chlorine interstitial defect in amorphous In-Ga-Zn oxide of metal composition In:Ga:Zn = 3:1:1, charge -1, as a chloride ion, with Cl bonded to In at 2.52 Å, In at 2.56 Å, In at 2.71 Å by DFT-r2SCAN (remark: a learned potential made the glass) → highest harmonic wavenumber of the defect's atoms, with the host held 265 cm-1, Bader charge of that Cl -0.65 e